Calculated properties

Crystal, Symmetry, Case, Functional, Remark, Result
BaCuSe2, -, "slab cut parallel to the (001) plane, ≈9-Å-thick layer, indices in the ordered crystal's lattice basis", HSE06, -, calculated bandgap energy 0.00 eV
Cu5Ni, P-3m1, "(11-20) facet, 6.3 Å thick film", HSE12s, -, calculated bandgap energy 0.00 eV
TaTi2O6, P-31m, -, PBEsol, -, magnetic moment 0.06 μ_B/atom
Hf2MoSi2Ta, Pmc2_1, "neutral vacancy on the tantalum sublattice, supercell size: 24 atoms", r²SCAN, -, average outward movement of the atoms coordinating the defect site -0.065 Å; largest displacement of a host atom 0.156 Å
VMo, P4/nmm, "(101) surface, 10.9 Å film", r²SCAN, -, work function φ 4.17 eV
Cu4Sb4Se3STe4, Pm, -, rev-vdW-DF2, -, ΔEf -0.11 eV per atom
Ba2MgAu, R3m, "Zn substituting for Mg, 1 in 7", GAM, -, DOS within ~0.4 eV of EF 1.012 states/eV per atom
BiFe2Pd9, P4/mmm, "copper substitutional on palladium (site 2 of 4), 1/18 substitution", PBEsol, -, substitution energy E_sub 0.17 eV
Sc2RuSn, P4/mmm, "(110) surface, 4.5 Å film", SCAN+rVV10, doubtful: it includes the strain energy of another functional's geometry, specific surface energy 1.56 J m-2
CsI3V, P6_3/mmc, "(10-10) facet, 6.9 Å thick film", HSE06, not the ground state, highest spin magnetic moment among all atomic sites 2.812 μ_B
Nb2O8TiZn, P2, "neutral vacancy on the niobium sublattice (4-fold site), supercell size: 24 atoms", r²SCAN, -, net magnetic moment of the simulation cell (spin only) 5 μ_B; highest spin magnetic moment among all atomic sites 0.987 μ_B
Ge3Mg4Sr, P4/mmm, "barium substitutional on strontium, 1/4 substitution", r²SCAN, -, substitution energy E_sub -0.19 eV